With r2SCAN, we obtain for orthorhombic ScHf$_{3}$N (Pmn2$_{1}$, #31) a V/N of 19 Å³ per atom.